formula	theory	κ_Eck at 100 °C for the highest-lying TS	κ_Eck at 200 °C for the highest-lying TS	κ_Eck at 300 °C for the highest-lying TS	κ_Eck at 400 °C for the highest-lying TS
gas-phase ligand exchange Mo((CH3)3CN)2(N(CH3)2)2 + AlH3 → MoH((CH3)3CN)2(N(CH3)2) + AlH2(N(CH3)2)	ωB97M-V//ωB97X-D3(BJ) (ωB97X-V for some structures)	1	1	1	1
gas-phase proton-transfer reaction MoO(NH₂)₂Cl₂ + NH₃ → MoO(NH₂)₃Cl + HCl	ωB97M-V//ωB97X-D3(BJ)	1.1	1.1	1	1